## a-InGaZnO4 (cooling rate 3 K/ps), O atom (bonded to 1 In, 1 Ga and 1 Zn; 3.63 Å from the defect) at interstitial H (charge -1; as a hydroxyl; nearest metals Ga at 2.5 Å, Zn at 2.5 Å, In at 2.6 Å, In at 2.6 Å and Zn at 3.3 Å)
LAK on r2SCAN geometries results
remark: such values missed their lab check; a learned potential made the glass; it may ionize in a larger cell; metals trap two of the electrons, and in HSE06 such forms are almost never as stable as charge +1
NQCC C_Q for ¹⁷O: 4.65 MHz